[DFT (PBEsol)] orthorhombic ScZnRhO4 (Imma): electron effective mass = 0.57 m0
[SOGGA] tetragonal Ta2Ti2GeSi (P4mm): lowest zone-center optical phonon frequency (negative if imaginary) = 85.72 cm-1
[HSE06 hybrid DFT] monoclinic Ag2GaBSe2S2 (C2): enthalpy of formation = -0.42 eV atom⁻¹
[MACE-MPA-0 (machine-learned potential)] CsLiSe (P-6m2): cell volume per atom = 31.5 Å³ per atom
[PET-MAD-S 1.6 (machine-learned potential)] orthorhombic Nb5Al3 (Cmmm): cell volume per atom = 17.1 Å³ per atom
[r2SCAN meta-GGA] tetragonal LaMgGa2Al (I-4m2): resistivity ρ at 300 K = 41.5 μΩ cm
[r2SCAN meta-GGA] monoclinic CsI2 (C2/m): lattice parameter a = 7.375 Å, unit-cell parameter b = 7.373 Å, c-axis lattice parameter = 12.83 Å, theoretical density = 3.841 g/cm3, average nearest-neighbor distance = 3.345 Å, lattice parameter β (conventional cell) = 106.6 deg
[HSE06 hybrid DFT] orthorhombic cobalt diboride (Pmmn): lowest zone-center optical phonon frequency (negative if imaginary) = 55.10 cm-1
[DFT-LDA] Al5P3AsSb (R3m): computed band gap E_g = 0.16 eV
[r2SCAN meta-GGA] orthorhombic MgCd3Te4 (Pmm2): total (electronic + ionic) dielectric constant = 9.7
[DFT (PBEsol)] rhombohedral BeHgCd2S4 (R3m) (remark: without LO-TO splitting): maximum zone-center phonon frequency (no LO-TO splitting) = 599 cm-1
[HSE06 hybrid DFT] hexagonal barium aluminate (P6_322), +3% strain applied along the [0001] axis: computed band gap E_g = 5.61 eV; vs observed: unstrained BaAl2O4 (P63): band gap 5.8 eV (approximate)
[DFT-LDA] orthorhombic Ti3Ga5 (Pmmm): density of states N(E) averaged over approximately E_F ± 0.2 eV = 0.499 states/eV per atom
[r2SCAN meta-GGA] monoclinic Mo3WC4 (Cm): bulk modulus = 188 GPa
[LC-ωPBE] tetragonal Cu2CaSiSe4 (I-42m): elastic stiffness constant C33 = 49.86 GPa, elastic stiffness constant C44 = 24.17 GPa, ν_H = 0.386, longitudinal acoustic velocity (polycrystalline average) = 4.033 km/s, speed of sound (shear waves, polycrystal) = 1.740 km/s, Debye temperature from elastic wave velocities = 206.9 K
[HSE06 hybrid DFT] rhombohedral ScAuF6 (R-3): enthalpy of formation = -2.30 eV atom⁻¹